Simulation summary

Q: What does r²SCAN+rVV10 give for CaNi(CN)2 (P6_3/mmc, no. 194)?
A: The formation energy per atom is -0.27 eV/atom.

Q: What does r2SCAN meta-GGA give for KNaGdTaO5 (P4/nmm)?
A: The formation energy per atom is -2.97 eV/atom.

Task: estimate the r2SCAN meta-GGA result for Fe(OH)2F (C2, no. 5).
Answer: formation energy per atom -1.55 eV/atom

Q: What does r2SCAN meta-GGA give for YIr2Be2 (I4/mmm, no. 139)?
A: The formation energy per atom is -0.75 eV/atom.

Q: What does DFT (PBE) give for Zr3Cu4Si2 (P-62m, no. 189)?
A: The formation energy per atom is -0.55 eV/atom.

Task: estimate the DFT (PBE) result for LiSrAlF6 (LiSAF).
Answer: formation energy per atom -3.57 eV/atom

Task: estimate the r2SCAN meta-GGA result for Ni6BP2 (P-62m, no. 189).
Answer: formation energy per atom -0.47 eV/atom

Task: estimate the r²SCAN+rVV10 result for Cs2CaTa2O7 (I4/mmm).
Answer: formation energy per atom -2.98 eV/atom